Compound & Symmetry & System & Method & Density of states N(E) averaged over approximately E$_F$ ± 0.4 eV [states/eV per atom] \\
\hline
Ag1 Au2 Pt3 & C2 & $\mathrm{Li_{Pt}}$ center (site 2 of 3), 5.56% Li doping & DFT-PBEsol & 0.764 \\
C3 Ge4 Sn1 & P3m1 & - & DFT-PBE & 0.171 \\